| Compound | Case | Theory | Remark | Result |
|---|---|---|---|---|
| bare Cu(100) | ordered monolayer of the alkyne C8H6 (R-C≡CH → RCC* + ½ H2, R = phenyl), 3.94 molecules per nm², 2 per cell | BEEF-vdW on rev-vdW-DF2 geometries | not checked against measurements | per-molecule reaction energy ΔEr (from the uncoated surface and gaseous reactant, ΔEr < 0 favorable) -0.85 eV; WF of the uncoated surface 4.77 eV |
| layered hexagonal (held flat) ZnO with Be on 25% of the cation sites | clamped to the wurtzite phase's (0001) plane at -3% biaxial strain, one quasi-random Zn36Be12O48 cell | r2SCAN+rVV10 | - | mean Bader charge on Zn atoms 1.29 e; mean Bader charge on Be atoms 1.75 e; mean Bader charge on O atoms -1.41 e |
| CH₂CH₂I on CO-precovered Mo(110) (10.7 CO/nm²) | 1.12 nm² cell | RPBE//rev-vdW-DF2 | the same calculation in rev-vdW-DF2 missed its lab check on clean surfaces | ΔEf (vs. CH₄(g), HI(g), H₂(g)) 4.89 eV |
| amorphous In-Ga oxide (In:Ga = 1:2) | In atom (bonded to 6 O; 2.82 Å from the defect) at interstitial H (charge +1; as a hydroxyl; nearest metals Ga at 2.4 Å, In at 2.8 Å, Ga at 2.8 Å, In at 3.0 Å and Ga at 3.1 Å) | LAK on r2SCAN geometries | such values missed their lab check, which had only other elements; a learned potential made the glass | QCC C_Q for In-115 188 MHz |